LaxY1−xLuO3 (x = 0.5)/BaHfxTi1−xO3 (x = 0.5) heterojunction on a (001) BaHf0.5Ti0.5O3 substrate by a dielectric-dependent hybrid + spin-orbit coupling (remark: this method failed a lab check: barrier for electrons) -> electron barrier from the first layer into the second -2.811 eV
Ba4Ta2O9(0001)/Cu2HgSiTe4(103) interface by r²SCAN+rVV10 with HSE06 band edges -> valence offset (film less substrate) -1.70 eV, conduction offset (film less substrate) 3.21 eV
Ga_Ge or Ga_Si at the Ge/Si(111) interface, impurity sheet density 1.95×10¹⁴ cm⁻² by DFT-r2SCAN -> segregation energy (from the interior of Si) -0.49 eV, segregation energy (from the interior of Ge) 0.08 eV, partition energy (inside Ge less inside Si) -0.56 eV
Al5C3N(0001) with a lithium iodide (100) overlayer by r²SCAN+rVV10 -> work of separation 0.30 J/m², shortest distance across 2.31 Å, interface dipole 0.31 eV
silver(001)/iridium oxide (110) (rutile type) stack by r²SCAN+rVV10 -> work of separation 1.84 J/m², work of adhesion (at most twice the metal's surface energy) 1.84 J/m², contact angle 65 degrees, spacing 1.54 Å
Pm-3m ThRh3(100) on P42/nmc ZrO2(001) by r²SCAN+rVV10 -> shortest distance across 2.04 Å, interface dipole -0.02 eV
zirconium digermanide (010) with an IrGe(001) overlayer by r²SCAN+rVV10 -> work of separation 2.92 J/m², shortest distance across 2.51 Å, contact potential 1.00 eV
NiZn/zinc telluride (001) by DFT-r2SCAN -> interface energy 0.95 J/m²
ScAlN2(100) [wurtzite (11-20)] with a titanium carbide (100) overlayer by r²SCAN+rVV10 (remark: this method failed a lab check: work of separation) -> work of separation 1.79 J/m²
calcium fluoride (111) with an yttrium tetraboride (110) overlayer by r²SCAN+rVV10 (remark: this method failed a lab check: work of separation) -> work of separation 0.85 J/m²
thorium(111) with an antimony(0001) overlayer by r²SCAN+rVV10 -> work of separation 1.27 J/m², shortest distance across 3.13 Å, contact potential 0.54 eV
4H-SiC with an a-Mg0.7Y0.3O1.15 overlayer by r²SCAN with hybrid band edges (remark: a learned potential made the glass) -> hole barrier 2.642 eV
monolayer MoxW1−xTe2 (x = 0.5) stacked on monolayer In2Se3-oct by HSE06 with r²SCAN's spin-orbit shift (remark: unreliable, as it has next to no gap) -> calculated lower sheet's gap 1.504 eV, calculated upper sheet's gap 1.286 eV
zinc tin arsenide (110) with an aluminum fluoride (10-14) overlayer by r²SCAN+rVV10 -> work of separation 0.64 J/m², shortest distance across 2.08 Å, interface dipole 1.64 eV
1L h-BN supported on Pt3Sn(111) by r²SCAN+rVV10 with HSE06 band edges -> electron barrier 3.595 eV, hole barrier 2.026 eV
Nb2Se3(10-1) deposited on SrCu2O2(100) by r²SCAN+rVV10 with HSE06 band edges (remark: this method failed a lab check: a barrier's change between two metals on one substrate) -> electron barrier 2.17 eV, hole barrier 0.92 eV
ScIn3/SiGe(110) by DFT-r2SCAN -> interface energy 0.59 J/m²
ScNiBi(100) with a magnesium antimonide (10-11) overlayer by r²SCAN+rVV10 -> work of separation 1.34 J/m², shortest distance across 2.45 Å, interface dipole -0.54 eV
vanadium phosphide/gallium nitride (10-10) by DFT-r2SCAN -> interface energy 1.95 J/m²
Ba3As2O8(0001) with a Ti3AlC(111) overlayer by r²SCAN+rVV10 -> shortest distance across 1.83 Å, interface dipole 3.92 eV
film of crystalline WZrN2 on a-ZrO2, with 7 interfacial O atoms per nm² by DFT-r2SCAN (remark: a learned potential made the glass; this method failed its lab check) -> effective work function 4.345 eV
Cu2CdSiSe4(110) with a copper germanium telluride (101) overlayer by r²SCAN+rVV10 -> shortest distance across 2.38 Å, interface dipole -0.03 eV
Sn(100) on CaF2(111) (fluorite structure) by r²SCAN+rVV10 with HSE06 band edges -> electron barrier 3.87 eV
TiAl(101) on LaAlO3(10−10) (rhombohedral perovskite structure) by r²SCAN+rVV10 -> spacing 1.34 Å